Within PBE0-D4//rev-vdW-DF2, solid Fe(C7H6N)(C5H5) (C7H6N has SMILES N#CC[c-]1cccc1) (molecular crystal, space group P21/c, 4 formula units per primitive cell) (remark: the same calculation in rev-vdW-DF2 missed its lab check on differences between like compounds) is found to have a static sublimation energy without vibrational contributions of 96.9 kJ/mol, an enthalpy change on sublimation at 298 K of 91.3 kJ/mol and a static sublimation energy (D4 dispersion term only) of 85.3 kJ/mol.
Within rev-vdW-DF2, solid In(C9H15O2)3 (C9H15O2 has SMILES CCCCC(C(C)=O)=C(C)[O-]) (molecular crystal, SG P1̄, 2 f.u./primitive cell, hypothetical packing modeled on the Co analog) (remark: this method missed its lab check on differences between like compounds; this functional's sublimation energies depend on the pseudopotentials) is found to have a static sublimation energy without vibrational contributions of 195.4 kJ/mol, a molar enthalpy of sublimation at T = 298 K, taken as the electronic sublimation energy minus 2RT of 190.4 kJ/mol, an E_coh (relative to isolated molecules at the in-crystal geometry) of 219.1 kJ/mol and an energy of the gas-phase optimised molecule relative to the isolated molecule in its crystal conformation of -23.8 kJ/mol.